{"compound": "gas-phase reaction AlCl2(dmp) → AlCl2 + dmp", "system": "dmp: 3-dimethylaminopropyl", "method": "a collision-limit estimate on r2SCAN-D4//PBE0-D3(BJ)", "remark": "not checked against measurements", "common logarithm of an upper bound on the high-pressure-limit rate constant in s⁻¹ at 200 °C": -26.7, "common logarithm of an upper bound on the high-pressure-limit rate constant in s⁻¹ at 300 °C": -18.4, "common logarithm of an upper bound on the high-pressure-limit rate constant in s⁻¹ at 400 °C": -12.5}
{"compound": "InGaZnO4 in a low-density amorphous state at 5.53 g/cm³", "system": "Ga atom (bonded to 4 O; 2.95 Å from the defect) at an O vacancy (charge 0; the missing O was bonded to 1 Ga and 2 Zn; nearest metals Ga at 1.4 Å, Zn at 1.8 Å, Ga at 2.9 Å, Zn at 3.1 Å and Ga at 3.8 Å)", "method": "HSE06 on r2SCAN geometries", "remark": "such values missed their lab check; a learned potential made the glass; the sign means little, as η is near 1", "NQCC C_Q for Ga-71 [MHz]": -7.2}
{"compound": "wurtzite AlN", "system": "Sr_Al, defects of charge -1 at 1×10²⁰ cm⁻³, no scattering by free electrons or holes, mean over crystal directions", "method": "PBEsol (partly with r2SCAN force constants) + T-matrix and Boltzmann transport", "remark": "the same calculation in r2SCAN missed its lab check on dopants that give free carriers; the defect's scattering is probably a little low", "phonon thermal conductivity at 200 K [W/mK]": 139, "phonon thermal conductivity at 400 K [W/mK]": 87.1, "phonon thermal conductivity at 600 K [W/mK]": 64.6}
{"compound": "one molecule of Cl2 on a suspended single-layer h-BN nanosheet with a V6 pore (one hexagon removed) whose 6 edge atoms are each decorated with one H", "system": "dissociated", "method": "HSE06-D3(BJ) on r2SCAN+rVV10 geometries", "remark": "bonds of the sheet break open; the molecule pulls one of the sheet's atoms from its place; HCl comes free of the sheet; one such state, which may not be the lowest", "theoretical band gap at Γ for a periodic sheet of 72 atoms [eV]": 5.64}
{"compound": "transfer of the cyclic ligand from Ti(cyclo[CCHCHCHCH])* to the Al-terminated Al3Ti(110) surface, leaving a bare Ti adatom", "method": "r2SCAN+rVV10//rev-vdW-DF2", "remark": "this method puts whole depositions too far uphill", "surface reaction energy ΔE, each adsorbate in its own cell [eV]": 1.96}
{"compound": "amorphous multicomponent oxide with In, Ga and Zn cations in a mole ratio of 1:2:1", "system": "Ga atom (neighbours O at 1.79, 1.87, 1.89 and 2.01 Å; nearest metal Zn at 2.77 Å; 2.5 Å from the defect) at an O vacancy (charge +2; the missing O was bonded to 3 Ga; nearest metals Ga at 2.5 Å, Ga at 2.7 Å, Ga at 3.3 Å, Zn at 3.3 Å and Zn at 3.4 Å)", "method": "HSE06 ΔSCF on r2SCAN geometries", "remark": "not checked against measurements; a learned potential made the glass; includes a lasting rearrangement of the glass; without the cell's charged background, about 0.2 eV higher per unit of positive charge", "Ga 2p core-level binding energy shift relative to the Ga average in the defect-free film [eV]": 1.01}
{"compound": "a-SiO2 slab with 4.1 surface OH per nm²", "system": "MoCl5 adsorbed on a full inhibitor layer of methanesulfonic acid (bound by MeSO3H + OH* → CH3SO3* + H2O; 3.4 per nm²), 1.45 nm² surface unit cell", "method": "r2SCAN+rVV10", "remark": "one patch of a glass that a learned potential made; the slab has a lower form", "closest Mo···O contact, Mo of the molecule to O of an inhibitor [angstrom]": 2.32, "elevation of the precursor's Mo above the highest non-hydrogen atom of the undisturbed layer [angstrom]": 1.5, "sum of the Bader net atomic charges over the adsorbed molecule [e]": -0.05}
{"compound": "amorphous Al2O3 capacitor with W(110) electrodes and 6.2 excess O atoms per nm²", "system": "O atom (bonded to 4 Al at 1.77 to 2.22 Å; 5.4 Å into the amorphous Al2O3 from the electrode's outer plane) in a stack", "method": "PBEsol ΔSCF on r2SCAN geometries", "remark": "atoms' shifts narrowly missed their lab check; one small model of the interface; the stack has a lower, rebuilt form; the shift's zero is unsure by a few tenths of an eV", "ΔEB(O 1s) relative to the a-Al2O3 average taken 3–5.5 Å from the metal electrode [eV]": -0.10, "initial-state shift of the oxygen 1s binding energy from its average in the amorphous Al2O3 at distances of 3 to 5.5 Å from the metal [eV]": -0.19, "total minus initial-state O 1s core-level shift (both relative to the mean line in amorphous Al2O3 at 3 to 5.5 Å from the metal) [eV]": 0.09}
{"compound": "Al(CH3)3(ads) → Al(CH3)2(ads) + CH3(ads) on Mo(321)", "method": "harmonic transition-state theory on r2SCAN+rVV10//rev-vdW-DF2", "remark": "the same calculation in rev-vdW-DF2 missed its lab check on barriers; no saddle was found on the path", "log10(kf/s⁻¹) at 200 °C": 13.0, "log10(kf/s⁻¹) at 300 °C": 13.1, "log10(kf/s⁻¹) at 400 °C": 13.1, "log10 of the reverse rate constant in s⁻¹ at 300 °C, per site at unit coverages": 5.4, "common logarithm of the reaction probability per molecule striking the surface from the gas at 300 °C": 0.0}
{"compound": "the aqueous cleavage of the Si-Si bond of Si(OH)3-SiH3 (a cluster model of silicon) by HF", "system": "no further explicit waters, etchant at 1 mol/L, an alternative to the lowest path found, dissociative path", "method": "LC-ωPBE-D3(BJ)/SMD//B3LYP-D4", "remark": "this method missed its lab check", "Gibbs energy of activation at 25 °C taken as the largest increase from the reactants or any preceding minimum [kJ/mol]": 179.5}
{"compound": "gas-phase dissociation Sn(vinyl)4⁺ → Sn(vinyl)3 + C2H3⁺", "method": "ωB97M-V//ωB97X-D3(BJ)", "remark": "not checked against measurements", "0 K dissociation energy [eV]": 3.14}
{"compound": "gaseous n-C3F7OCF=CF2", "system": "name: perfluoro(propyl vinyl ether)", "method": "ωB97X-D3(BJ)", "zero-point vibrational energy (ZPVE) [eV]": 1.760}
{"compound": "WOCl2(ads) → WOCl(ads) + Cl(ads) on Si-terminated tetragonal WSi2(112)", "method": "rev-vdW-DF2", "transition-state W–Cl bond length for the bond being broken [angstrom]": 3.07, "ν_imag of the transition state (magnitude, slab frozen) [1/cm]": 68, "net Bader charge on the adsorbate in the activated complex [e]": -1.75, "ZPVE correction to the forward barrier height [eV]": -0.01}
{"compound": "beta-Si3N4", "space_group": "P63/m", "system": "Sb_Si, M_tot = 1 μ_B at q = 0, M_tot = 0 μ_B at q = -1, metastable state at q = 0", "method": "HSE06 + one-dimensional multiphonon theory", "remark": "it has rearranged away from the named sites; one charge is never the lowest (negative U); from an extrapolated curve; other routes probably dominate; near or past the s-wave limit, so it only shows fast capture; such values missed their lab check badly, and real capture can be far faster", "hole-capture cross section of the -1 charge state at 300 K, direct multiphonon process [cm²]": 4.4e-15, "hole-capture cross section of the -1 charge state at 150 K, direct multiphonon process [cm²]": 7.4e-15, "hole-capture cross section of the -1 charge state at 450 K, direct multiphonon process [cm²]": 4e-15, "hole capture coefficient Cp at 300 K by direct multiphonon capture, initial charge state -1 [cm³/s]": 5.1e-08, "apparent activation energy Eσ for hole capture at charge -1, from the cross-section near 300 K [eV]": -0.01}
{"compound": "the reaction SiI2N(C(CH3)(NCH3))(CH3)* → SiIN(C(CH3)(NCH3))(CH3)* + I* on Co/Si-terminated CoSi(100)", "method": "harmonic transition-state theory on r2SCAN+rVV10//rev-vdW-DF2", "remark": "the same calculation in rev-vdW-DF2 missed its lab check on barriers; an adsorbate has partly split; close to its periodic image, so may depend on the cell's size; the saddle has no imaginary mode on a rigid slab; the slab's lower magnetic state isn't used", "log10 of the reverse rate constant in s⁻¹ at 300 °C, per site at unit coverages": 7.7}
{"compound": "Hf0.5Zr0.5O2:(Ta,N) in the polar Pca2₁ phase, 6.25% cation-site Ta and 3.12% anion-site N", "system": "stress-free, one Hf15Zr15Ta2O62N2 SQS, monodomain, 1 = long axis, 3 = polarization direction with fluorite as the nonpolar reference", "method": "r2SCAN+rVV10", "remark": "not checked against measurements", "elastic modulus C11 [GPa]": 392, "elastic modulus C22 [GPa]": 410, "elastic modulus C33 [GPa]": 402, "elastic modulus C23 [GPa]": 134, "elastic modulus C13 [GPa]": 114, "elastic modulus C12 [GPa]": 150}
{"compound": "I in place of one Nb atom 2.2 Å below the Nb(110) surface", "method": "rev-vdW-DF2", "remark": "this method missed its lab check on pure metals", "substitution energy of I for Nb (I referenced to gas-phase HI minus ½ H2, Nb to solid Nb) [eV]": 1.48, "impurity segregation energy, E(this site) − E(same site type 4.6 Å deep) [eV]": 0.63}
{"compound": "gas-phase reaction e + GeClI3 → GeClI2 + I⁺ + 2e", "method": "r2SCAN-D4//ωB97X-D3(BJ)", "remark": "not checked against measurements", "thermochemical onset at 0 K [eV]": 12.62}
{"compound": "amorphous In-Ga-O with In:Ga = 1:5", "system": "Ga atom (bonded to 4 O; 3.94 Å from the defect) at an O vacancy (charge 0; the missing O was bonded to 1 In and 2 Ga; nearest metals In at 1.5 Å, Ga at 1.8 Å, Ga at 2.5 Å, Ga at 3.4 Å and Ga at 3.7 Å)", "method": "DFT (r2SCAN)", "remark": "not checked against measurements; a learned potential made the glass; with the core hole its sign may differ", "initial-state chemical shift of the Ga 1s binding energy from its mean in the defect-free film [eV]": -0.18, "initial-state ΔBE(Ga 1s) vs. the same atom without the defect [eV]": 0.06}
{"compound": "Rh", "space_group": "Fm-3m", "system": "unsupported (110) film with a thickness of 1.75 nm, made, 13 monolayers, 300 K, transport along [001]", "method": "DFT (r2SCAN)", "remark": "not checked against measurements; magnetic here, unlike the bulk, perhaps spuriously; functionals differ widely on its moments", "width-normalised Sharvin conductance GSh/W [G₀/nm]": 25.5, "ballistic electrical conductance divided by cross-section area [×10¹⁵ S/m²]": 1.13, "specific ballistic conductance (G/A) divided by its bulk value": 0.475, "σ/σ_bulk in the constant relaxation time approximation with τ = τ_bulk": 0.269, "relative contribution of the higher-conductance spin channel to the ballistic conductance [%]": 50}
{"compound": "zinc-blende GaP", "space_group": "F-43m", "system": "Sb_Ga, q = +2, n_def = 1 × 10²⁰ cm⁻³, no scattering by free carriers", "method": "HSE06 (partly with r2SCAN force constants) + T-matrix and Boltzmann transport", "remark": "the same calculation in r2SCAN missed its lab check on dopants that give free carriers; the defect's scattering is probably a little low", "κph at 300 K for a 20 nm phonon-boundary scattering length [W/mK]": 6.89, "κph at 300 K for a 100 nm phonon-boundary scattering length [W/mK]": 16.4, "κph at 300 K for a 1000 nm phonon-boundary scattering length [W/mK]": 36.7}
{"compound": "ordered Sc0.125Al0.875N", "space_group": "Cm", "system": "Ru_Al, alloy with ordered site occupancy, 2a crystallographic site with 4 adjacent nitrogen atoms, 1.91 Å away on average", "method": "DD-RSH-CAM", "remark": "less sure for a partly filled d or f shell", "(+/2+) thermodynamic transition level above the valence band edge [eV]": 1.43, "(+/2+) thermodynamic transition level below the conduction band edge [eV]": 4.58, "(0/+) thermodynamic transition level above the valence band edge [eV]": 3.02, "(0/+) thermodynamic transition level below the conduction band edge [eV]": 3.00, "(−/0) thermodynamic transition level above the valence band edge [eV]": 3.51, "(−/0) thermodynamic transition level below the conduction band edge [eV]": 2.50}
{"compound": "hydroxylated monoclinic ZrO2(-111), with 4.5 bridging OH per nm²", "system": "reaction O-H* + HfCl4 → O-HfCl3* + HCl at a full inhibitor layer of butylphosphonic acid (bound by BuPO3H2 + OH* → PC4H10O3* + H2O; 4.5 per nm²), less one molecule per cell,, 1.33 nm² cell, gas at 10 Pa", "method": "transition-state theory on HSE06-D3(BJ)//r2SCAN+rVV10", "remark": "not checked against measurements; from a constrained structure, not a true saddle; other bonds change too; the reference layer relaxed to a lower form; the separated products may be too high; the true top may be higher; with estimated vibrations", "log10 of the net rate per site in s⁻¹ at 150 °C, ignoring competing reactions": -1.6, "log10 of the net rate per site in s⁻¹ at 250 °C, ignoring competing reactions": -1.4, "log10 of the net rate per site in s⁻¹ at 350 °C, ignoring competing reactions": -1.2}
{"compound": "I-substituted NiAl(100) (Al-terminated, one Al → I, site depth 2.9 Å)", "method": "RPBE on rescaled rev-vdW-DF2 geometries", "remark": "the same calculation in rev-vdW-DF2 missed its lab check on pure metals; the clean slab may be magnetic", "substitution energy of I for Al (I referenced to gas-phase HI minus ½ H2, Al to solid Al) [eV]": 4.78}
{"compound": "CO adsorbed at the Si-terminated (011) face of MnP-structured RhSi, with axes b < a < c", "method": "detailed balance with unit sticking on optB88-vdW//rev-vdW-DF2", "remark": "the same calculation in rev-vdW-DF2 missed its lab check on binding energies", "log10 of the desorption rate constant in s⁻¹ at 200 °C": 3.6, "log10 of the desorption rate constant in s⁻¹ at 300 °C": 5.7, "log10 of the desorption rate constant in s⁻¹ at 400 °C": 7.2}
{"compound": "ordered Hf0.5Zr0.5O2", "space_group": "Pc", "system": "N_i, polar orthorhombic phase, Hf and Zr in alternate (001) planes, charge +2, spin 1/2, about C1 symmetry, nucleus: N with 2 O at 1.31 to 1.37 Å, 1 Zr at 2.16 Å and 1 Hf at 2.37 Å, part of the defect and with the most spin", "method": "r2SCAN on HSE06 geometries", "¹⁴N NQCC [MHz]": 4.90, "integrated spin magnetization in the atom's Voronoi volume [electrons]": 0.562}
{"compound": "one F atom replacing one O atom in amorphous In-Ga-Zn oxide (In:Ga:Zn atomic ratio 1:1:2)", "system": "O site, d(O–Ga) = 1.86, 1.88 Å and d(O–Zn) = 1.99 Å in the pristine structure, EF = E_CBM, chemical potentials from ½F2 and ½O2", "method": "HISS", "remark": "a learned potential made the glass; not checked against measurements; one site in one model; the ion has left its site, so it's more like an interstitial near a neutral vacancy; includes a lasting rearrangement of the glass", "E^f (q = -1) [eV]": 0.37}
{"compound": "t-HfO2", "system": "Nb_Hf, chemical potentials referenced to the elemental phases", "method": "r2SCAN with HSE06 band edges", "remark": "not checked against measurements", "defect formation energy with EF halfway between the VBM and CBM [eV]": 2.44, "most stable charge state with the Fermi level at midgap [e]": 1}
{"compound": "diamond cubic Si", "system": "Cr_i-Ge_Si associate, charge +1, spin 5/2, about C2v symmetry, nucleus: Si with 4 Si at 2.33 to 2.42 Å and 1 Cr at 2.47 Å, 2.47 Å from the atom with the most spin, mean of 2 alike", "method": "DD-PBE0 on HSE06 geometries", "integrated spin magnetization in the atom's Voronoi volume [electrons]": 0.111}
{"compound": "gaseous Ni(PH3)", "system": "name: (phosphine)nickel", "method": "B2GP-PLYP-D3(BJ)//ωB97X-D3(BJ)", "singlet–triplet electronic energy gap (ET − ES) [eV]": 1.36}
{"compound": "fcc Cu Σ7(111) twist GB with a solute Co atom", "system": "replacing the least crowded copper atom, one solute atom for every 1.16 nm²", "method": "DFT (r2SCAN)", "remark": "this method missed its lab check", "solute segregation energy, referenced to a substitutional site in bulk Cu (negative values favour segregation) [eV]": 0.03}
{"compound": "the reaction CH2CNHC* → CH2CNC* + H* on Ni(111)", "method": "harmonic transition-state theory on r2SCAN+rVV10//rev-vdW-DF2", "remark": "the same calculation in rev-vdW-DF2 missed its lab check on barriers", "log10(kf/s⁻¹) at 200 °C": 1.9, "log10(kf/s⁻¹) at 300 °C": 3.9, "log10(kf/s⁻¹) at 400 °C": 5.3, "log10 of the reverse rate constant in s⁻¹ at 300 °C, per site at unit coverages": 1.6}